| crystal | case | functional | remark | result |
|---|---|---|---|---|
| amorphous In3GaZn2O8 with an amorphous HfO2 overlayer | added Sn atom (bonded to 6 O at 1.99 to 2.13 Å; 3.1 Å into the amorphous In3GaZn2O8 from the interface) at Sn on In's site with added H (charge +2; 4.4 Å into the amorphous In3GaZn2O8 from the interface) in a stack | HSE06 ΔSCF | atoms' shifts narrowly missed their lab check; one small model of the interface | core-level Sn 3d5/2 binding energy (from the valence band maximum of amorphous In3GaZn2O8, calibrated to one measured line) 485.07 eV |
| the reaction CH2CH* → C2H2* + H* on Ni(111) | - | harmonic transition-state theory on rev-vdW-DF2 | this method missed its lab check on barriers | log10 of the forward rate constant in s⁻¹ (200 °C) 11.0; log10 of the forward rate constant in s⁻¹ (300 °C) 11.3; log10 of the forward rate constant in s⁻¹ (400 °C) 11.5; log10 of the backward rate constant in s⁻¹ (300 °C, per site at unit coverages) 4.7 |
| 6-atom Ni cluster on α-cristobalite SiO2(101) with 4.9 F per 100 Å² | best structure from the search, no reaction with the substrate | r2SCAN+rVV10 | this method missed its lab check; rests on an intact structure that is metastable against reacting with the surface | energy per atom relative to the bulk metal 2.26 eV; binding energy per atom against free atoms (positive if bound) 2.59 eV; energy to split into adsorbed clusters of 4 and 2 atoms 3.22 eV; energy to split into adsorbed clusters of 3 and 3 atoms 3.24 eV |
| SrTiO3 (amorphous) | reaction Ti-O + H2O → Ti-OH + H-O of one molecule with one Ti-O bond, for one 1.76 Å Ti–O bond chosen for a low-energy transition state, attacked Ti bonded to 5 O, leaving O bonded to 1 Ti and 2 Sr at 96° and 141° to that bond | r2SCAN+rVV10 | barely checked against measurements; a learned potential made the glass; other bonds change too; probably about 0.2 eV too low, to judge by coupled cluster on molecules; the search is unsure in glasses with a metal; includes the molecule's move from another atom, where it may react more easily; the attacked bond doesn't fully break | activation barrier (from the molecule's lowest state beside the bond) 0.14 eV |
| the gas-phase dissociative ionization e⁻ + CoOI2 → CoI2⁺ + O + 2 e⁻ | - | B2GP-PLYP-D3(BJ)//ωB97X-D3(BJ) | not checked against measurements; a ground state's spin is unsure | thermochemical threshold energy at 0 K 11.13 eV |
| monoclinic hafnium(IV) oxide | complex of a substitutional Al impurity at the Hf site and an O-site vacancy (Al_{Hf}–V_{O}), charge-state-specific ground-state geometry | r2SCAN | not checked against measurements | lowest principal value of the elastic dipole (positive if it expands the crystal) (charge +1, Fermi level at the valence band top) -13.0 eV; middle principal value of the elastic dipole (positive if it expands the crystal) (charge +1, Fermi level at the valence band top) -5.6 eV; highest principal value of the elastic dipole (positive if it expands the crystal) (charge +1, Fermi level at the valence band top) -0.2 eV |
| Si(001)-(2×1):Cl with rebonded SB steps | reaction PH3(g) + Cl* → PH2* + HCl(g) (exchange with a surface group; the two bonds swap partners) at a surface Si atom that is rebonded to a step, 4.73 nm² surface cell | rev-vdW-DF2//r2SCAN+rVV10 | not checked against measurements; a higher saddle may lie on the way; the saddle covers only a later part of the step | activation barrier (from the adsorbed state) 0.94 eV; transition-state energy (relative to the separated reactants) 0.65 eV; reverse barrier (from the adsorbed products) 0.09 eV |
| dissociation of HfH2F2 into HfH2F and F in the gas phase | - | CCSD(T)//ωB97X-D3(BJ) | not checked against measurements; a structure keeps a stray imaginary mode | bond dissociation energy at 0 K 7.28 eV |
| zinc blende SiGe | Si-site vacancy (V_{Si}), an ordered alloy, charge -3, spin 1/2, about C2v symmetry, nucleus: Si with 4 Ge at 2.40 Å, 6.23 Å from the atom with the most spin, mean of 4 alike | HSE06 | the isotropic part lacks core polarization | isotropic ²⁹Si hyperfine coupling a -6.76 MHz; axial ²⁹Si hyperfine coupling b (A∥ = a + 2b) -0.98 MHz |
| C on B's site beside an adatom of H in free-standing monolayer h-BN | - | r2SCAN+rVV10+SOC | one charge is never the lowest in HSE06 (negative U); such values missed their lab check | transition level above valence band (+1/0) -1.00 eV; transition level relative to the vacuum level (+1/0) -7.04 eV |
| Pca2₁ Hf0.5Zr0.5O2 with 3.12% Ti on the cation sites | unstressed, disorder represented by a single Zr16Hf15TiO64 quasirandom cell | r2SCAN | - | mean static permittivity (at fixed strain) 25.0; static permittivity along the long axis a (at fixed strain) 21.5; static permittivity along b (at fixed strain) 27.3; static permittivity along the polar axis c (at fixed strain) 26.3 |
| amorphous In-Ga-Zn oxide (In:Ga:Zn = 1:1:4) | H atom (neighbours Ga at 1.69 Å (which has 3 O), Zn at 1.75 Å (3 O); nearest O at 2.77 and 2.88 Å) at an O vacancy holding two H (charge +2; as one H on metal and a hydroxyl; the missing O was bonded to 1 Ga and 2 Zn; nearest metals Ga at 1.8 Å, Zn at 1.9 Å, Zn at 2.9 Å, Ga at 3.3 Å and Zn at 3.4 Å) | r2SCAN | such values missed their lab check, which had only other elements; a learned potential made the glass | quadrupole coupling C_Q of ²H 0.060 MHz; field-gradient asymmetry η 0.38 |